Computed values

The 12 O atoms (those within 4 Å of the defect) at an O vacancy holding one H (charge +1; as H on metal; the missing O was bonded to 2 Ga and 2 Zn; nearest metals Ga at 1.9 Å, Zn at 2.0 Å, Zn at 2.3 Å, Ga at 2.4 Å and Ga at 3.2 Å) in non-crystalline Ga-Zn oxide of metal composition Ga:Zn = 5:1 was studied in r2SCAN meta-GGA (remark: not checked against measurements; a learned potential made the glass; without the cell's charged background, about 0.2 eV higher per unit of positive charge), where its mean initial-state O 1s binding-energy shift (relative to the same atoms without the defect) equals 0.21 eV. neutral loss of CO on electron ionization of gaseous Ir(SiH3)(CO)4 (products: Ir(SiH3)(CO)3⁺ + CO + 2 e⁻) was studied in PBE0-D3(BJ)//ωB97X-D3(BJ) (remark: not checked against measurements), where its thermochemical threshold energy at 0 K equals 9.65 eV. Within transition-state theory on r2SCAN+rVV10, the etch step (*C)SiH3 + H(g) → *C• + SiH4(g) (H• breaking the last Si-C back bond, from the Si side; once the site has reacted with 2 H2) on (0001)-oriented 4H-SiC in which every outermost silicon atom carries one hydrogen atom (lateral cell size: 0.98 nm²) (remark: this method missed its lab check on barriers; a lower path may exist; on the hexagonally stacked one of this polytype's two terraces; other bonds change too; semilocal DFT tends to lower or remove radicals' barriers) is found to have a log10 of the rate of crossing the barrier in s⁻¹ (from the gas at 1 Torr, per free site, 25 °C) of 4.9, a log10 of the rate of crossing the barrier in s⁻¹ (from the gas at 1 Torr, per free site, 250 °C) of 5.2 and a log10 of the rate of crossing the barrier in s⁻¹ (from the gas at 1 Torr, per free site, 600 °C) of 5.3. Within r2SCAN+rVV10//rev-vdW-DF2, the conversion of adsorbed CH3NC(CH3)NC and adsorbed oxygen into adsorbed CH2NC(CH3)NC and adsorbed OH on Ru(10-15) (remark: not checked against measurements) is found to have a reaction energy (each species adsorbed separately) of -0.05 eV. Dissolved Si in Ti (space group P63/mmc) was studied in r2SCAN meta-GGA (remark: this method missed its lab check on differences between solutes), where its equilibrium activation energy of diffusion by vacancies, from its most stable site equals 3.41 eV. Within PBEsol on r2SCAN geometries, diffusion of interstitial silver in TiB2 (titanium diboride) (space group P6/mmm, no. 191) (remark: not checked against measurements) is found to have a migration barrier (within the (001) plane) of 2.06 eV, a migration barrier (in all three dimensions) of 2.62 eV, an energy of the true interstitial above the lowest form, where it takes a host atom's site of 1.58 eV and a migration barrier as a true interstitial, never resting on a host atom's site of 0.48 eV. Within LAK ΔSCF on r2SCAN geometries, an O atom (bonded to 3 Hf at 2.07 to 2.23 Å; 5.0 Å into the amorphous HfO2 from the electrode's outer plane) in a stack of W(110)/amorphous HfO2/W(110) with an excess of 6.2 O atoms nm⁻² (remark: atoms' shifts narrowly missed their lab check; one small model of the interface; the stack has a lower, rebuilt form; the oxide's binding energies are probably too high) is found to have a core-level O 1s binding energy (from the Fermi level, calibrated to one measured line) of 531.01 eV. Within PBE0-D3(BJ)//ωB97X-D3(BJ), ion-pair production in the gas phase (e + MoO2HCl → MoO2Cl⁺ + H⁻ + e) (remark: not checked against measurements) is found to have a thermochemical threshold energy at 0 K of 11.62 eV. Nb12O29 (space group C2/m, no. 12) was studied in RPBE//rev-vdW-DF2 (remark: not checked against measurements; has imaginary modes; open d shells are described poorly without a U), where its harmonic enthalpy of formation at 298 K (from solid Nb and O2 gas at 1 bar) equals -2.501 eV/atom. Within rev-vdW-DF2, surface-bound MoOI3 on silicon-terminated tetragonal MoSi2(112) (remark: some starts fell apart, so it may be short-lived) is found to have a shortest bond from adsorbate Mo to surface Si of 2.51 Å, a shortest bond from adsorbate Mo to surface Mo of 3.22 Å, a shortest bond from adsorbate I to surface Si of 2.62 Å, a shortest bond from adsorbate O to surface Si of 1.74 Å, a shortest bond from adsorbate O to surface Mo of 2.44 Å and a longest Mo-I bond length within the adsorbate of 2.97 Å. Within r2SCAN+rVV10, a rutile TiO2 supercell (16 formula units) containing 1 interstitial H plus 1 Y substituting for Ti (lowest-energy arrangement identified, zero stress, space group P1, ideal rutile cell setting with a ≤ b) (remark: not checked against measurements; the rutile cell can't hold a distortion that may lower it) is found to have a lattice constant a of 4.587 Å, a lattice constant b of 4.661 Å, a lattice constant c of 2.991 Å, a volume per formula unit of 31.98 Å³ and a largest deviation of a cell angle from 90° of 0.9 degrees. Within r2SCAN meta-GGA, a Ga atom (bonded to 4 O; 2.51 Å from the defect) at interstitial H (charge +1; as a hydroxyl; nearest metals Ga at 2.3 Å, Ga at 2.4 Å, Ga at 2.5 Å, Ga at 2.8 Å and Ga at 3.4 Å) in amorphous In-Ga oxide (In:Ga = 1:5) (remark: not checked against measurements; a learned potential made the glass; includes a lasting rearrangement of the glass; without the cell's charged background, about 0.2 eV higher per unit of positive charge; with the core hole its sign may differ) is found to have an initial-state Ga 1s binding-energy shift (relative to its element's mean in the defect-free film) of -0.33 eV and an initial-state Ga 1s binding-energy shift (relative to the same atom without the defect) of -0.01 eV.